Simulation summary

| Formula | Space group | Theory | Result |
|---|---|---|---|
| monoclinic Sc3Nb2N6 | C2/m | r²SCAN | mass per unit volume 5.23 g cm⁻³; energy relative to competing phases 112 meV per atom; energy of cohesion 6.53 eV per atom; density of states at the Fermi level 0.24 per eV per atom |
| CsPbLuF6 | P3m1 | r²SCAN | mass per unit volume 6.66 g cm⁻³; energy of cohesion 4.84 eV per atom |
| triclinic CsSb2Se4 | P-1 | r²SCAN | mass per unit volume 4.98 g cm⁻³; energy relative to competing phases -15 meV per atom; energy of cohesion 2.88 eV per atom |
| tetragonal Ni2GaOF5 | I41md | r2SCAN+U | mass per unit volume 5.05 g cm⁻³; energy relative to competing phases 52 meV per atom |
| orthorhombic Cu3PSe3S | Pmn21 | r2SCAN+rVV10 | mass per unit volume 5.28 g cm⁻³; energy relative to competing phases -2 meV per atom; energy of cohesion 3.63 eV per atom |
| monoclinic Ba2ThHfO6 | C2/m | r²SCAN | mass per unit volume 7.91 g cm⁻³; energy of cohesion 6.96 eV per atom |
| orthorhombic Cr2SiB2 | Pmmn | r²SCAN | mass per unit volume 5.66 g cm⁻³; energy relative to competing phases 67 meV per atom; energy of cohesion 5.09 eV per atom; density of states at the Fermi level 0.42 per eV per atom |
| ZrSnO3 | C2/m | PBE | mass per unit volume 4.10 g cm⁻³; energy relative to competing phases 76 meV per atom; energy of cohesion 6.23 eV per atom |
| monoclinic Lu2CdTiO6 | Cm | r²SCAN | mass per unit volume 7.65 g cm⁻³; energy relative to competing phases 64 meV per atom; energy of cohesion 6.26 eV per atom |
| orthorhombic K2Sr2CuO2(CO3)2 | Cmce | r²SCAN | mass per unit volume 3.87 g cm⁻³; energy relative to competing phases -5 meV per atom; energy of cohesion 5.25 eV per atom |
| trigonal Fe(OH)Cl | P-3m1 | r2SCAN+rVV10 | mass per unit volume 3.34 g cm⁻³; energy relative to competing phases 114 meV per atom; energy of cohesion 3.95 eV per atom |
| hexagonal CsVF3 | P63/mmc | r²SCAN | mass per unit volume 4.42 g cm⁻³; energy relative to competing phases 22 meV per atom; energy of cohesion 4.65 eV per atom |